Within r2SCAN molecular dynamics, the S primary knock-on atom (PKA) in WS2 (tungsten(IV) sulfide) (2H phase, one run with a 9.09 eV PKA bonded to 3 W atoms, 150-atom cell at 0 K, r2SCAN+rVV10 lattice constants, PKA launched ~3° off [000-1] and 128° from the vector to a bonded neighbour, aimed 0.2 Å wide of the W atom 4.7 Å in front) is found to have a time of the highest potential energy of 122.1 fs, a distance of the struck atom from its site (at the highest potential energy) of 1.85 Å, a closest S-S approach in the cell of 1.87 Å, a closest S-W approach in the cell of 2.22 Å and a closest W-W approach in the cell of 2.93 Å.
Within r2SCAN molecular dynamics, the F primary knock-on atom (PKA) in AlF3 (aluminium trifluoride) (α-AlF3, CN = 2 (Al), 176 atoms, 0 K, knock-on along the Miller–Bravais direction [0.86 0.14 -1 0.32], 29° from the closest bond, miss distance 0.9 Å to the Al atom 1.6 Å in front, one MD run with 29.7 eV PKA energy) is found to have a time of the highest potential energy of 63.5 fs, a distance of the struck atom from its site (at the highest potential energy) of 3.69 Å, a closest Al-Al approach in the cell of 2.85 Å, a closest Al-F approach in the cell of 1.22 Å and a closest F-F approach in the cell of 1.58 Å.
The O primary knock-on atom (PKA) in InGaZnO4 (indium gallium zinc oxide) (layered, Ga/Zn-ordered, axes b < a < c, PKA bonded to 1 Ga and 3 In, 182-atom supercell, 0 K, recoil along [-1 0.49 -0.37], 60° from the closest bond direction, impact parameter 0.8 Å to the Zn atom 3.7 Å ahead, single trajectory, recoil energy 20.6 eV) was studied in r2SCAN molecular dynamics (remark: may be off, as a trajectory didn't conserve energy well), where its time of the highest potential energy equals 109.3 fs, its distance of the struck atom from its site (at the highest potential energy) equals 3.29 Å, its closest Ga-Ga approach in the cell equals 2.60 Å, its closest Ga-In approach in the cell equals 3.05 Å, its closest Ga-O approach in the cell equals 1.60 Å and its closest Ga-Zn approach in the cell equals 2.44 Å.
Within r2SCAN molecular dynamics, the Sb primary knock-on atom (PKA) in GaSb (gallium(III) antimonide) in F-43m (individual trajectory, 144-atom cell, T = 0 K, struck atom bound to 4 Ga atoms and given 13.1 eV of kinetic energy, directed about 3° from [100] and 52° from the direction of a bonding partner, Ga atom 4.7 Å forward along the recoil axis at a lateral offset of 2.0 Å) is found to have a time of the highest potential energy of 232.1 fs, a distance of the struck atom from its site (at the highest potential energy) of 4.05 Å, a closest Ga-Ga approach in the cell of 2.13 Å, a closest Ga-Sb approach in the cell of 2.25 Å and a closest Sb-Sb approach in the cell of 2.55 Å.
Within r2SCAN molecular dynamics, the B primary knock-on atom (PKA) in BN (boron nitride) (hexagonal BN structure, bonded to 3 N, 192-atom cell at 0 K, at r2SCAN+rVV10's lattice, kicked about 3° off [11-20], 33° from pointing at a bonded neighbour, on a line that passes 0.1 Å from the B atom 2.5 Å ahead, one trajectory after a recoil of 81 eV) is found to have a time of the highest potential energy of 24.4 fs, a distance of the struck atom from its site (at the highest potential energy) of 1.67 Å, a closest B-B approach in the cell of 1.04 Å, a closest B-N approach in the cell of 0.82 Å and a closest N-N approach in the cell of 1.34 Å.